Computed values

Q: What does HSE06 give for Pt on Al's site in Ga3AlP4 (space group P-43m) (an ordered alloy)?
A: The minimum Pt–P interatomic distance in charge state -3 is 2.30 Å and the off-centre displacement of the Pt atom at charge -3 is 0.01 Å.

Q: What does HSE06 on r2SCAN geometries give for a Ga atom (bonded to 4 O; 3.53 Å from the defect) at an O vacancy (charge 0; the missing O was bonded to 2 Ga and 1 Zn; nearest metals Ga at 1.5 Å, Ga at 1.6 Å, Zn at 1.9 Å, Ga at 3.5 Å and Zn at 3.5 Å) in amorphous phase of In-Ga-Zn-O with 1:3:2 cation stoichiometry (remark: such values missed their lab check; a learned potential made the glass)?
A: The quadrupole interaction constant C_Q of the ⁷¹Ga nucleus is 18.1 MHz.

Task: estimate the ωB97M-V/SMD//B3LYP-D4 result for the second transition state in the aqueous cleavage of the Si-O bond of Si(CF3)(OH)2-OSiH3 (a cluster model of a low-k film or a silane's monolayer) by F⁻ (3 further explicit waters, etchant at 1 mol/L, associative path; at this point: Si-O breaks).
Answer: Wiberg bond index of the Si–O bond to the leaving group 0.11, IAO charge on the central Si atom 1.81 e and IAO atomic charge on the departing O atom -1.04 e

Q: What does ωB97M-V/SMD//B3LYP-D4 give for the aqueous cleavage of the Si-O bond of Si(OH)2-O in the ring Si(OH)2O(SiH2O)2 (a cluster model of strained SiO2) by OH⁻ with N(CH3)4⁺ (3 further explicit waters, etchant at 1 mol/L, its parts already together, associative path) (remark: this method missed its lab check; the change with temperature is unreliable)?
A: The ΔG‡(80 °C, largest rise from reactants or any earlier minimum) is 57.3 kJ mol⁻¹ and the base-10 logarithm of the per-bond Eyring rate in s⁻¹ at 80 °C and a pre-associated etchant concentration of 1 mol L⁻¹ is 4.4.

Task: estimate the HSE06 result for a Si–Li defect pair (Si_Ga–Li_Ga) in beta-Ga2O3 (charge 0, spin 1/2, on the Ga site with 4 O at a mean 1.84 Å and the Ga site with 4 O at a mean 1.84 Å, about C1 symmetry, nucleus: Li with 4 O at 1.86 to 1.99 Å, part of the defect, 1.99 Å from the atom with the most spin).
Answer: isotropic HFCC of ⁷Li -3.00 MHz, ⁷Li dipolar hyperfine coupling T (A∥ = a_iso + 2T) 2.69 MHz, CQ(⁷Li) 0.21 MHz, ηQ 0.87, N↑ − N↓ in the atom's Voronoi cell -0.004 electrons and integrated p spin density inside the atomic PAW sphere -0.001 electrons

Task: estimate the PBEsol + Landauer transport result for C substituting for Si at the Σ9 (221)[1-10] symmetric tilt grain boundary of fluorite CoSi2 (2.36 solute atoms per nm²) (remark: the same calculation in r2SCAN missed its lab check on pure metals' clean boundaries; may not be converged).
Answer: solute-induced increase in specific grain boundary resistance 0.53 fΩ m², RA 2.43 fΩ m², electron reflection coefficient R (mean) 66.5 % and G/A (Landauer) 0.2743 ×10¹⁵ S/m²

Task: estimate the rev-vdW-DF2 result for the band of the N-N stretch of NH2 bonded to N and Rh (mixed with the wag of NH2 bonded to N and Rh; one mode per cell) at the reacting site after the step N2H4 → NHNH2* + H* (N2H4 dissociates at a bond to H) on bare Rh(111) (1.0 nm² cell) (remark: such values missed their lab check in r2SCAN+rVV10; the product may have lower forms).
Answer: wave number (harmonic) 887 1/cm

Q: What does HSE06 give for a Ba-on-Nb substitution (Ba_Nb) in ζ-Nb2O5?
A: The 0–0 transition energy for electron capture starting from charge state 0 is 2.30 eV, the Franck–Condon relaxation energy on electron trapping by the 0 charge state is 1.31 eV, the mean phonon energy of the q → q − 1 electron-capture transition with q = 0 is 87 meV, the lower bound on the Huang–Rhys factor S for electron capture in charge state 0 is 15.2, the classical barrier height Eb for radiationless electron capture at defect charge 0 is 0.18 eV and the Eem (radiative e⁻ capture, initial charge 0) is 0.99 eV.

Q: What does LAK on r2SCAN geometries give for an H atom (of a hydroxyl; nearest O at 0.984 and 2.61 Å; its O has Ga at 1.95 Å (which has 6 O), In at 2.18 Å (6 O); H at 1.48 Å) at two interstitial H from a split H2 (charge 0; as one H on metal and a hydroxyl; the metals nearest to either H are In at 1.9 Å, In at 2.4 Å, Ga at 2.4 Å, In at 2.5 Å and In at 2.9 Å) in amorphous InGaO_x (In/Ga = 3/1) (remark: such values missed their lab check, which had only other elements; a learned potential made the glass)?
A: The electric quadrupole coupling constant C_Q of the ²H nucleus is 0.236 MHz and the asymmetry parameter η of the electric field gradient tensor is 0.12.

Q: What does r2SCAN on HSE06 geometries give for a vacancy–P defect pair (v_Si–P_Si) in zinc-blende SiC (3C polytype, charge -1, spin 1, about Cs symmetry, nucleus: Si with 4 C at 1.83 to 1.91 Å, 1.83 Å from the atom with the most spin, mean of 2 alike) (remark: the isotropic part lacks core polarization)?
A: The A_iso(²⁹Si) is 11.3 MHz and the ²⁹Si anisotropic hyperfine parameter b (with A∥ = a + 2b) is -0.38 MHz.

Q: What does HSE06 give for a Hg substitutional (Hg_C) in cubic diamond (C) (charge +1, spin 3/2, about Td symmetry, nucleus: C with 4 C at 1.52 to 1.55 Å, 2.27 Å from the atom with the most spin, mean of 12 alike)?
A: The ¹³C hyperfine tensor eigenvalue with the smallest absolute value is 8.80 MHz, the A(¹³C) principal value (second largest in magnitude) is 8.86 MHz, the principal ¹³C hyperfine coupling constant of largest magnitude is 14.0 MHz and the core polarisation term of the ¹³C isotropic HFCC is -1.51 MHz.

Task: estimate the transition-state theory on r2SCAN+rVV10 result for the reaction Al-O + H2 → Al-H + H-O of one molecule with one Al-O bond in Zr2Al2O7 (amorphous) (at one 2.08 Å bond picked as typical, with the attacked Al bonded to 5 O, and the leaving O to 2 Al and 2 Zr at angles of 91°, 94° and 109° to the bond) (remark: not checked against measurements; a learned potential made the glass; other bonds change too; a higher saddle may lie on the way; no tunnelling or back reaction).
Answer: log10 of the pre-exponential factor in s⁻¹ at 25 °C, including the zero-point contribution 12.9, log10 of the pre-exponential factor in s⁻¹ at 400 °C, including the zero-point contribution 12.8 and log10 of the pre-exponential factor in s⁻¹ at 900 °C, including the zero-point contribution 12.6